According to EAM (force field), cubic Laves phase ZrMo2 (biaxially strained by +1.6% in the (001) plane) (remark: without LO-TO splitting) has an ω_max(Γ) of 301 cm⁻¹.

According to DFT-HSE06, trigonal InGa2P2As (space group No. 156) (at a pressure of 2 GPa) has a calculated smallest valence-to-conduction band gap at the same k-point of 1.220 eV.

At the PET-OMAD-S (machine-learned potential) level, tetragonal Sr2InVO6 (space group No. 123) (remark: without LO-TO splitting) shows an ω_max(Γ) of 819 cm⁻¹.

According to GFN1-xTB (tight binding), monoclinic Ga4P3N (space group No. 8) (biaxially strained by +1.2% in the (010) plane) has an elastic strain energy of 2.609 meV atom⁻¹ and a mean in-plane stress (negative in compression) of 1.700 GPa.